Calculated properties

With BEEF-vdW on rev-vdW-DF2 geometries, we obtain for an ordered monolayer of the alcohol C10H5F17O (R-OH → RO* + ½ H2, R = 1H,1H,2H,2H-perfluorodecyl) on bare Cu(111) substrate (3.04 molecules/nm², 1 per cell) (remark: this kind of calculation missed its lab check; such changes were mostly too negative) a work function change upon coating of -0.08 eV.
With harmonic transition-state theory on r²SCAN+rVV10//rev-vdW-DF2, we obtain for the reaction Rh(acac)(cod)* → Rh(cod)* + acac* on Rh(211) precovered with 7.9 O per nm² (1.78 nm² cell, acac: acetylacetonate, cod: 1,5-cyclooctadiene) (remark: the same calculation in rev-vdW-DF2 missed its lab check on clean surfaces' barriers; any barrier to entering the layer is left out; only an estimate, as no saddle converged; the slab's lower magnetic state isn't used; may be too fast, as any rise to the separated fragments isn't counted) a log10(s$_{r}$) at 300 °C, with s$_{r}$ the reactive sticking coefficient without blocking by the layer of 0.0.
Calculations on an O atom (bonded to 2 In and 2 Ga; 2.28 Å from the defect) at an O vacancy (charge +2; the missing O was bonded to 3 In and 1 Ga; nearest metals In at 2.2 Å, Ga at 2.2 Å, In at 2.3 Å, In at 2.5 Å and In at 3.3 Å) in amorphous In-Ga oxide (In:Ga = 3:1) with r²SCAN (remark: such values missed their lab check; a learned potential made the glass; the structure isn't a minimum in HSE06) yield a nuclear quadrupole coupling constant C_Q of ¹⁷O of 2.20 MHz and a quadrupolar asymmetry parameter η$_{Q}$ of 0.25.
Calculations on the reaction of H$_{3}$O⁺(aq) with the ZrO$_{2}$ model cluster Zr(OH)$_{3}$-OZr(OH)$_{3}$ that hydrolyzes the Zr–O bond (1 M etchant, +3 explicit H2O, hydrolytic cleavage) with ωB97M-V/SMD//B3LYP-D4 (remark: this method missed its lab check; includes the metal's uptake of water; the metal may hold too few waters; forms with a further bridge, which can be much lower, were left out) yield a G$_{rel}$ of the reactant complex (RC) at 25 °C, with the infinitely separated reactants set to zero of -110.0 kJ mol⁻¹ and a transition-state Gibbs energy with respect to the separated reactants (Zr–O scission, 25 °C) of -56.4 kJ mol⁻¹.
With HSE06-D3(BJ)//r²SCAN+rVV10, we obtain for the reaction Al* + 3 F* + 3 Zn(C2H5)2(g) → Al vacancy + Al(C2H5)3(g) + 3 ZnF(C2H5)(g) at a top Al atom (originally bonded to 6 F) on sixfold-coordinated site on the α-AlF$_{3}$ (01-12) surface (cell area 1.92 nm²) (remark: r2SCAN+rVV10 missed its lab check on which materials etch) an overall reaction energy, normalized per atom removed of 7.52 eV.
With harmonic transition-state theory on RPBE//rev-vdW-DF2, we obtain for the reaction NbI5* → NbI4* + I* on Si-terminated NbSi2(10-12) precovered with 9.8 H per nm² (1.53 nm² cell) (remark: the surface itself rearranges; the layer rearranges into a higher form than its reference, and a lower one may exist; may be too fast, as any rise to the separated fragments isn't counted) a log10 of the forward rate constant in s⁻¹ at 200 °C of 11.1, a log10 of the forward rate constant in s⁻¹ at 300 °C of 11.3 and a log10 of the forward rate constant in s⁻¹ at 400 °C of 11.5.
Calculations on SiGe (F-43m) with O on 3.12% of the Si sites (7.3×10²⁰ cm⁻³) (ordered alloy, periodic array of neutral dopants, at the undoped r2SCAN lattice, site symmetry 3m, no spin-orbit coupling) with LAK on r²SCAN geometries (remark: not checked against measurements; another form is close in energy, and other methods may prefer it; one dopant per cell can't show mixed charge states) yield a number of free carriers per dopant atom in the host bands of 0.00.
Calculations on an In atom (neighbours O at 2.05, 2.11, 2.14, 2.22 and 2.23 Å; nearest metal In at 3.22 Å; 2.34 Å from the defect) at an O vacancy (charge +2; the missing O was bonded to 4 In; nearest metals In at 2.2 Å, In at 2.3 Å, In at 2.3 Å, In at 2.5 Å and In at 3.6 Å) in a-InGaO (In:Ga = 2:1) with LAK on r²SCAN geometries (remark: such values missed their lab check, which had only other elements; a learned potential made the glass; the sign means little, as η is near 1) yield a ¹¹⁵In quadrupolar coupling constant C_Q of -295 MHz and a quadrupolar asymmetry parameter η$_{Q}$ of 0.95.
Calculations on cleavage along the (100) plane of rhodium silicide (Rh$_{2}$Si) in Pnma (isostructural with Co$_{2}$Si, b axis shortest and c longest, split between layers 0.72 Å apart to give two rhodium-terminated surfaces) with r²SCAN yield a traction at a rigid opening displacement of 0.15 Å of 16.7 GPa, a traction at a rigid opening displacement of 0.3 Å of 25.3 GPa, a traction at a rigid opening displacement of 0.45 Å of 29.1 GPa, a traction at a rigid opening displacement of 0.6 Å of 29.9 GPa, a traction at a rigid opening displacement of 0.8 Å of 28.5 GPa and a traction at a rigid opening displacement of 1.05 Å of 25.0 GPa.
With BEEF-vdW on rev-vdW-DF2 geometries, we obtain for an ordered monolayer of the thiol C7H8S (R-SH → RS* + ½ H2, R = benzyl) on bare Pt(111) substrate (3.75 molecules/nm², 1 per cell) (remark: this kind of calculation missed its lab check; such changes were mostly too negative) a work function change upon coating of -1.88 eV.
With B3LYP-D4/C-PCM, we obtain for the transition state in the aqueous oxidation of the Ge-Ge bond of GeH2(GeH3)-GeH3 (a cluster model of germanium) by H2O2 (4 further explicit waters, etchant at 1 mol/L, one-step oxidation; at this point: 2 Ge-O bonds form, Ge-Ge breaks and O-O breaks) a Ge–Ge(leaving group) distance of 2.545 Å, an unsigned wavenumber of the imaginary mode of 512 cm-1, a d(Ge–O) of the forming bond of 2.372 Å and an entering group–reaction centre–leaving group angle of 57 degrees.
With RPBE//rev-vdW-DF2, we obtain for the reaction MoCl4(g) + 2 SiH3Cl(g) → MoSi2(s) + 6 HCl(g) (remark: this method missed its lab check, putting depositions too far uphill) a reaction energy (electronic) of 0.66 eV, a reaction Gibbs energy at 200 °C with all gaseous species at partial pressures of 1 bar of -0.93 eV, a reaction Gibbs energy at 300 °C with all gaseous species at partial pressures of 1 bar of -1.24 eV and a reaction Gibbs energy at 400 °C with all gaseous species at partial pressures of 1 bar of -1.56 eV.
Calculations on rock salt AlN with Ga on 4.17% of the cation sites and Y on 4.17% of the cation sites (stress-free, one quasi-random Al44Ga2Y2N48 cell) with r²SCAN+rVV10 yield a Bader charge of Al (average) of 2.54 e, a Bader charge of Y (average) of 1.97 e, a Bader charge of Ga (average) of 1.77 e and a Bader charge of N (average) of -2.48 e.
With ωB97M-V/SMD//B3LYP-D4, we obtain for Si–O bond cleavage by aqueous F⁻ in the low-k organosilicate cluster model Si(CH$_{3}$)(OH)$_{2}$-OSiH$_{3}$ (cluster-continuum, 1 added explicit waters, etchant at 1 M, addition–elimination via an adduct) (remark: this method missed its lab check; the change with temperature is unreliable; with so few waters the barrier may be far off) a ΔG‡(80 °C, largest rise from reactants or any earlier minimum) of 39.7 kJ mol⁻¹ and a log10(k$_{Eyring}$/s⁻¹) per bond at 80 °C with 1 mol/L etchant of 7.0.
Calculations on the gas-phase ligand-exchange reaction SiBr$_{4}$ + In(CH$_{3}$)$_{3}$ → SiBr$_{3}$CH$_{3}$ + In(CH$_{3}$)$_{2}$Br with r²SCAN-D4//ωB97X-D3(BJ) (remark: not checked against measurements) yield a Δ‡H at 298 K (singlet PES, referenced to separated reactants) of 89.1 kJ mol⁻¹.
With r²SCAN, we obtain for beryllium replacing silicon in zirconium silicate in I4$_{1}$/amd (remark: this charge state isn't settled) a shortest Be–O bond length, q = +1 of 1.49 Å and an off-center displacement of Be (charge state +1) of 0.37 Å.
With HSE06 (relaxed in HSE06) + transition-state theory with r²SCAN prefactors, we obtain for interstitial H in amorphous In-Sn-Zn oxide (In:Sn:Zn = 4:1:1) (150-atom sample no. 6) (remark: a learned potential made the glass; the activation energy is too high, to judge by measurements on In-Ga-Zn oxides) an E$_{a}$ from an Arrhenius fit of the defect diffusivity over 100–400 °C, charge state +1 of 1.38 eV and a log10 of the diffusion pre-exponential factor D$_{0}$ in cm²/s, charge state +1, 100 to 400 °C of -1.2.
Calculations on an O atom (bonded to 1 In and 2 Ga; 3.18 Å from the defect) at an O vacancy (charge +2; the missing O was bonded to 1 In and 2 Ga; nearest metals Ga at 1.8 Å, Ga at 2.3 Å, In at 2.5 Å, In at 3.1 Å and In at 3.4 Å) in amorphous In-Ga oxide (In:Ga = 1:1) with r²SCAN (remark: such values missed their lab check; a learned potential made the glass) yield a nuclear quadrupole coupling constant C_Q of ¹⁷O of -4.61 MHz and a quadrupolar asymmetry parameter η$_{Q}$ of 0.85.
With r²SCAN on r²SCAN+rVV10 geometries, we obtain for a free-standing (110) film of 6 cation layers cut from rutile (P42/mnm) GeO2 (2×1 cell, bare, doped with 2 N for O and 1 O vacancy per 36 Å² cell, dopants in the second cation layer) (remark: the same calculation in r2SCAN+rVV10 missed its lab check) a dopant segregation energy ΔE$_{seg}$ from the middle of the film (negative when favoured) of -0.257 eV per N.
Calculations on a single Ti adatom on Mo(211) with transition-state theory on RPBE with r²SCAN+rVV10's prefactor (remark: the same calculation in r2SCAN+rVV10 missed its lab check on barriers) yield an adatom hop rate per path along the easy diffusion direction at 25 °C of 600000 s⁻¹, an adatom hop rate per path along the easy diffusion direction at 100 °C of 1.3e+07 s⁻¹, an adatom hop rate per path along the easy diffusion direction at 250 °C of 4.5e+08 s⁻¹ and an adatom hop rate per path along the easy diffusion direction at 400 °C of 3.2e+09 s⁻¹.
Calculations on the etch step (*Ge)GeCl3 + H(g) → *Ge• + GeHCl3(g) (H• breaking the last Ge-Ge back bond) on Ge(111), with one H on each top Ge atom (1.25 nm² cell) with HSE06-D3(BJ)//r²SCAN+rVV10 (remark: not checked against measurements) yield a reactant adsorption energy before reaction (negative means binding) of -0.01 eV and a minimum ΔE$_{rxn}$ over the sites sampled (separated reactants → separated products) of -0.35 eV.
Calculations on a Si vacancy near the SiO$_{2}$/relaxed Si$_{0.5}$Ge$_{0.5}$(001) interface (0.8 Å into the Si0.5Ge0.5 from interface 2, at a site bonded to 1 Ge + 2 O + 1 Si) with HSE (remark: one site in one model; this method missed its lab check) yield a Fermi contact coupling of 73Ge at the atom carrying the most spin, charge state +1 of -133.1 MHz.
With r²SCAN, we obtain for a freestanding (100) thin film (t = 0.66 nm) of cobalt monosilicide in P2$_{1}$3 (12 atomic layers thick, Co/Si termination on both sides, each cut 0.87 Å above the adjacent Co/Si layer, ordered Cl adsorption on the top side at a coverage of 5.2 atoms/nm²) (remark: magnetic here, unlike the bulk, perhaps spuriously) a separation of atomic planes 1 and 2 from the top after relaxation of 0.030 Å, a separation of atomic planes 2 and 3 from the top after relaxation of 0.742 Å and a separation of atomic planes 3 and 4 from the top after relaxation of 0.172 Å.
Calculations on Sn-doped GaN (P63mc, 2.78% of N sites substituted, 1.2×10²¹ cm⁻³) (neutral dopants arranged periodically, fixed undoped r2SCAN cell, without spin-orbit interaction) with LAK on r²SCAN geometries (remark: not checked against measurements; one dopant per cell can't show mixed charge states) yield a number of free carriers per dopant atom in the host bands of 0.00.
Calculations on a Zn atom (bonded to 4 O; 3.22 Å from the defect) at interstitial H (charge -1; as H on metal; nearest metals Zn at 1.7 Å, In at 2.0 Å, Zn at 2.7 Å, In at 2.8 Å and Zn at 2.9 Å) in amorphous In-Zn oxide (In:Zn = 1:2) with r²SCAN (remark: such values missed their lab check; a learned potential made the glass; usually not the lowest form at this charge; includes a lasting rearrangement of the glass) yield a C_Q (e²qQ/h) of ⁶⁷Zn of 20.3 MHz and a quadrupolar asymmetry parameter η$_{Q}$ of 0.71.
Calculations on an isolated [0001] nanowire with a diameter of 1.34 nm, made of cobalt in P6$_{3}$/mmc (54 atoms per unit cell, T = 300 K, transport along the wire axis) with r²SCAN on rescaled PBEsol geometries (remark: not checked against measurements; a lower magnetic state may have been missed; the k-mesh may miscount a channel) yield a ballistic conductance of 16.6 G₀, a ballistic conductance per unit cross-sectional area of 0.896 ×10¹⁵ S/m², a ballistic conductance per unit area relative to bulk of 0.656, a σ/σ$_{bulk}$ (same constant τ) of 0.801 and a majority-spin ballistic conductance fraction G$_{maj}$/(G$_{maj}$ + G$_{min}$) of 61 %.
Calculations on substitutional defect Bi_Mo in an unsupported 2H-MoTe$_{2}$ sheet one monolayer thick with HSE (remark: the spin is unsure; such sites, shapes and spins missed their lab check) yield a net spin magnetic moment (q = +1) of 2 μ_B and a net spin magnetic moment (q = 0) of 3 μ_B.
With RPBE on rescaled rev-vdW-DF2 geometries, we obtain for Sb substituting for one Ti atom 4.2 Å beneath the Si-terminated (021) surface of C49-TiSi$_{2}$ (lattice parameters a < c < b) (remark: the same calculation in rev-vdW-DF2 missed its lab check on pure metals; the real surface would probably be partly covered by its own adatoms) a ΔE$_{sub}$ (Sb from SbH$_{3}$(g) − 3/2 H$_{2}$(g), Ti to Ti(s)) of 4.65 eV.
Calculations on iridium replacing gallium in gallium arsenide (overall spin moment 2 μB when the defect charge is 0, 3 μB when it is -1) with r²SCAN (remark: the spin is unsure; the carrier changes its orbital on the way; such barriers missed their lab check, and real ones can be far lower) yield a classical electron capture barrier at charge 0 from the configuration coordinate diagram of 0.03 eV, a ΔE$_{b}$ for e⁻ capture (Marcus), initial charge state 0 of 0.04 eV and an activation barrier for capture of a hole at charge -1, Marcus model of 0.75 eV.
With HSE, we obtain for nitrogen replacing oxygen complexed with chlorine replacing oxygen in baddeleyite (zirconium dioxide) (charge +1, spin 1/2, on the O site with 3 Zr at a mean 2.09 Å and the O site with 3 Zr at a mean 2.09 Å, about C1 symmetry, nucleus: O with 3 Zr at 2.10 to 2.13 Å, 2.72 Å from the atom with the most spin) (remark: this charge is never the stable one) a ¹⁷O hyperfine coupling (A$_{xx}$ + A$_{yy}$ + A$_{zz}$)/3 of -17.9 MHz, a ¹⁷O anisotropic HFCC A$_{aniso}$ (A∥ = A$_{iso}$ + 2A_aniso) of -6.24 MHz, an e²qQ/h for ¹⁷O of 1.55 MHz, an electric field gradient asymmetry parameter of 0.84, an integrated spin magnetization in the atom's Voronoi volume of 0.038 electrons and a s-projected spin magnetization within the atom's PAW sphere of 0.002 electrons.
With ωB97M-V//r²SCAN+rVV10, we obtain for the ligand transfer F* + SiI4 → I* + SiFI3, which hands I to a top Hf atom (originally bonded to 6 F) on (100) HfF$_{4}$ (cell area 1.52 nm²) (remark: not checked against measurements) a reactant adsorption energy before reaction (negative means binding) of -0.73 eV, a ΔE from separated reactants to adsorbed products, prior to desorption of -0.78 eV and an overall reaction energy for the lowest-energy surface structure found, separated reactants to separated products of -0.19 eV.
Calculations on an α-In2Se3-type monolayer of Ga2Se2Te (Se-Ga-Se-Ga-Te from the bottom) (the polar form is the one with its fourfold metal below, in a form that is polar, but stacked as AbBaC, on its own relaxed lattice) with r²SCAN (remark: not checked against measurements; the gap closes away from the polar form, so it's sensitive to the k-mesh) yield a relative energy with respect to the polar structure of 11.03 meV per 5-atom cell.